Calculated properties

Within r2SCAN+rVV10, LaYSiS$_5$ in P2$_1$/c, No. 14 is found to have a volume of 21.2 Å³ per atom.
LiCo$_4$Mn$_5$Al$_5$P$_5$N$_{20}$ in I-4, No. 82 was studied in DFT (r2SCAN), where its heat of formation equals -0.82 eV per atom.